[r²SCAN+rVV10] Al(111) with 3.6 Br per nm² on its terrace, etch step *AlBr + *Br → AlBr2(g) (the Al is an adatom, and takes Br from the terrace), 1.10 nm² cell (remark: not checked against measurements; the open-shell product is less sure): desorption energy of the gaseous product = 2.32 eV
[rev-vdW-DF2//r²SCAN+rVV10] (0001) surface of ruthenium carrying 1.0 O per nm² on the terrace, etch step *RuO2 + *O → RuO3(g) (the Ru is an adatom, and takes O from the terrace), lateral cell area of 1.01 nm² (remark: not checked against measurements): desorption energy of the gaseous product = 4.37 eV, desorption energy of the gaseous product (from its lowest adsorbed form found) = 4.84 eV
[HSE06-D3(BJ)//r²SCAN+rVV10] α-cristobalite SiO2(101) with single silanols (one OH per surface Si) at 4.9 per nm², reaction O-SiMe3* + Hf(NEtMe)4 → O-Hf(NEtMe)3* + SiMe3(NEtMe) (inhibitor's displacement; following O-H* + SiMe3(NMe2) → O-SiMe3* + HNMe2; the grafted Si is bonded to one O of the surface), 1.63 nm² slab cell (remark: not checked against measurements; includes a rearrangement after desorption; other bonds change too): desorption energy of the gaseous product = -1.09 eV
[HSE06-D3(BJ)//r²SCAN+rVV10 with a CCSD(T) cluster correction] Si(111), with one H on each top Si atom, etch step (*Si)SiBr3 + Br(g) → *Si• + SiBr4(g) (Br• breaking the last Si-Si back bond), 1.15 nm² cell (remark: not checked against measurements; its electronic state is in doubt): desorption energy of the gaseous product = 0.52 eV
[r²SCAN+rVV10] (NH2 + H)/AlN(10-10) at a coverage of one NH2 on each surface Al and one H on each surface N, reaction N-H* + GaMe3 → N-GaMe2* + CH4 (first ligand exchange), periodic cell with a 0.93 nm² cross section (remark: not checked against measurements; includes a rearrangement after desorption): desorption energy of the gaseous product = -0.12 eV
[rev-vdW-DF2//r²SCAN+rVV10] β-Si3N4(0001) with 6.0 NH2 and 6.0 NH per nm², reaction N-H* + Hf(NEt2)4 → N-Hf(NEt2)3* + HNEt2 (first ligand exchange), 1.50 nm² cell (remark: not checked against measurements; includes a rearrangement after desorption): desorption energy of the gaseous product = -0.66 eV
[HSE06-D3(BJ)//r²SCAN+rVV10] amorphous HfO2 with 6.7 OH per nm², reaction O-H* + O-Hf(C5H5)(NMe2)2* → (O)2Hf(C5H5)(NMe2)* + HNMe2 (later ligand exchange; following O-H* + HfCp(NMe2)3 → O-Hf(C5H5)(NMe2)2* + HNMe2; the grafted Hf is bonded to one O and one OH of the surface), 1.19 nm² cell (remark: not checked against measurements; includes a rearrangement after desorption; one patch of a glass that a learned potential made): desorption energy of the gaseous product = -0.33 eV
[r²SCAN+rVV10] (110) surface of molybdenum carrying 5.4 Cl per nm² on the terrace, etch step *MoOCl2 + *Cl → MoOCl3(g) (the Mo is an adatom, and takes Cl from the terrace), lateral cell area of 1.12 nm² (remark: not checked against measurements; a structure isn't fully relaxed; the open-shell product is less sure): desorption energy of the gaseous product = 4.81 eV
[r²SCAN+rVV10] otherwise clean Si(001)-2×1, with one Ga atom in the nearest like top site that isn't bonded to the site, reaction H* + H* → H2(g) (recombinative desorption) at neighbouring atoms of two dimers in one row (Si-H and Si-H), 2.36 nm² cell (remark: not checked against measurements; a bare dimer is flat rather than buckled in some state; includes a rearrangement after desorption): desorption energy of the gaseous product = -0.18 eV
[HSE06-D3(BJ)//r²SCAN+rVV10 with a CCSD(T) cluster correction] Ge(100)-(2×1) with OH-Ge-Ge-H dimers, all oriented the same way along the row, reaction O-H* + MoO2Cl2 → O-MoO2Cl* + HCl (first ligand exchange), 1.28 nm² slab cell (remark: not checked against measurements): desorption energy of the gaseous product = 0.23 eV
[HSE06-D3(BJ)//r²SCAN+rVV10] fluorinated rutile TiO2(110), with 5.2 terminal F and 5.2 bridging F per nm², etch step *TiF + *O + HF(g) + HF(g) → *TiF-F + *O-H + HF(g) (HF splitting its H-F bond over TiF and O, with a second HF as the proton's relay), 1.15 nm² cell (remark: not checked against measurements; a better way to the gas may need less; sensitive to the slab's thickness; the surface is metastable, as it has a lower form): desorption energy of the gaseous product = 0.31 eV
[rev-vdW-DF2//r²SCAN+rVV10] Si(111)-2×2 with adatoms, otherwise clean, reaction H* + H* → H2(g) (recombinative desorption) at an adatom and the nearest rest atom (Ge-H and Ge-H), 1.54 nm² slab cell (remark: not checked against measurements; includes a rearrangement after desorption): desorption energy of the gaseous product = -0.52 eV
[r²SCAN+rVV10] Ir(111) with 3.9 Br per nm² on its terrace, etch step *IrBr2 + *Br → IrBr3(g) (the Ir is an adatom, and takes Br from the terrace), 1.02 nm² cell (remark: not checked against measurements; a structure isn't fully relaxed; the open-shell product is less sure): desorption energy of the gaseous product (from its lowest adsorbed form found) = 5.05 eV
[r²SCAN+rVV10] otherwise H-covered GaN(0001), with one Sc atom in the nearest like top site that isn't bonded to the site, reaction NH3(g) + CH3* → NH2* + CH4(g) (exchange with a surface group; the molecule's H atom bonds to the surface group's C atom, and the rest of the molecule stays on the surface) at a surface Ga atom, H on three top atoms in four, a neighbouring Ga bears H, 1.05 nm² cell (remark: not checked against measurements; includes a rearrangement after desorption; the surface rearranged as it relaxed): desorption energy of the gaseous product = -0.12 eV
[rev-vdW-DF2//r²SCAN+rVV10] Pt(111) with 3.7 F per nm² on its terrace, etch step *PtF + *F → PtF2(g) (the Pt is an adatom, and takes F from the terrace), 1.07 nm² cell (remark: not checked against measurements; its electronic state is in doubt; the open-shell product is less sure; the product is barely a minimum): desorption energy of the gaseous product = 2.18 eV
[RPBE//r²SCAN+rVV10] 4H-SiC(0001), with one OH on each top Si atom, reaction O-H* + Hf(NMe2)4 → O-Hf(NMe2)3* + HNMe2 (first ligand exchange), 0.98 nm² slab cell (remark: not checked against measurements; includes a rearrangement after desorption; on the hexagonally stacked one of this polytype's two terraces; other bonds change too): desorption energy of the gaseous product = -1.76 eV